First-principles data

| Crystal | Case | Functional | Remark | r_min(F–Li), charge state q = +4 [Å] |
|---|---|---|---|---|
| LiNbO3-type TaLiO3 | interstitial F | DFT-HSE06 | the guest may have taken a host atom's site; this charge state isn't settled | 2.01 |